DFT results

formula  system  functional  result
neutral complex [VF5(H2O)] in water  octahedral, singlet  B3LYP-D4/C-PCM with no outer waters  shortest bond length from V to F 1.723 Å; longest bond length from V to F 1.763 Å; bond length from V to water 2.111 Å
aqueous [VOF3(H2O)2]  distorted octahedral, singlet  B3LYP-D4/C-PCM with no outer waters  shortest bond length from V to F 1.771 Å; longest bond length from V to F 1.792 Å; bond length from V to oxo 1.565 Å; shortest bond length from V to water 2.130 Å; longest bond length from V to water 2.369 Å
VF5(OH)⁻ (aq)  octahedral, singlet  B3LYP-D4/C-PCM with no outer waters  shortest bond length from V to F 1.786 Å; longest bond length from V to F 1.830 Å; bond length from V to hydroxide 1.768 Å